Mg3NSb (Pm-3m) (-1.6% biaxial strain in the (001) plane) was studied in LAK, where its mean atomic volume equals 16 Å³/atom.

Within optB86b-vdW, Zr4CdAg (P4/mmm) is found to have a density of electronic states g(E) within roughly 0.2 eV on either side of the Fermi level of 0.966 states/eV per atom.

hexagonal Ti2MoAlC2 (P63mc, no. 186) was studied in PET-OMat-S (machine-learned potential), where its Hill shear modulus equals 125.9 GPa, its Hill Young's modulus EH equals 305.8 GPa, its single-crystal elastic constant C11 equals 335.2 GPa, its single-crystal elastic constant C12 equals 85.90 GPa, its single-crystal elastic constant C13 equals 106.8 GPa and its single-crystal elastic constant C33 equals 340.2 GPa.

Within DD-RSH-CAM+SOC, triclinic ScInTeS5 (P1, no. 1) is found to have a computed E_gap of 2.7 eV.

Within PET-OMat-S+D3(BJ) (machine-learned potential), orthorhombic ordered CdCl1.5Br0.5 (Pmm2, no. 25) is found to have a bulk modulus of 20 GPa.

Within r²SCAN, orthorhombic CaCdCu4O6 (Pmm2, no. 25) is found to have a mean atomic volume of 12 Å³/atom.

Within r²SCAN, orthorhombic LaYO3 (Pnma) (at 6 GPa) (remark: without LO-TO splitting) is found to have an ω_max(Γ) of 639 cm^-1.

A15 V3Ir (Pm-3n, no. 223) (uniaxial [001] strain of +3%, laterally clamped) was studied in HSE, where its density of electronic states g(E) within roughly 0.2 eV on either side of the Fermi level equals 0.341 states/eV per atom, its elastic strain energy equals 18.40 meV/atom and its uniaxial normal stress (compression negative) equals 14.38 GPa.

Within PET-OMat-S (machine-learned potential), Cu3Ni (P63/mmc) is found to have a mean atomic volume of 12 Å³/atom.

Within GGA-PBEsol, monoclinic SrCa2In2As4 (C2/m, no. 12) is found to have an E_f of -0.8 eV per atom.

Within HSE, monoclinic Ga4AlAs2Sb3 (Cm, no. 8) is found to have a computed E_gap of 1.0 eV.

monoclinic RbSbO2 (C2/c, no. 15) was studied in GGA-PBEsol, where its Hill shear modulus equals 14.23 GPa, its Hill Young's modulus EH equals 36.16 GPa, its Poisson's ratio (Voigt–Reuss–Hill average) equals 0.271, its speed of sound (longitudinal, polycrystalline) equals 3.072 km s⁻¹ and its speed of sound (shear waves, polycrystal) equals 1.723 km s⁻¹.

cubic Ba2ZrPtO6 (Fm-3m, no. 225) was studied in r²SCAN, where its Hill shear modulus equals 96.78 GPa, its Hill Young's modulus EH equals 245.2 GPa, its single-crystal elastic constant C11 equals 342.8 GPa, its single-crystal elastic constant C12 equals 91.23 GPa and its single-crystal elastic constant C44 equals 81.14 GPa.

Within AM05, Nb4RuMo3 (P4/mmm) is found to have a density of electronic states g(E) within roughly 0.2 eV on either side of the Fermi level of 0.618 states/eV per atom.

Within r²SCAN, tetragonal IrPt3 (P4/mmm, no. 123) is found to have a minimum optical phonon frequency ω_min at the Γ point (imaginary modes negative) of 77.00 cm^-1.

Within HISS, monoclinic VSb4 (C2/c, no. 15) (remark: doubtful: it relaxed to a cell whose proportions differ from the given one's by over 8%) is found to have a largest local spin magnetic moment μ_spin of 2.763 μB.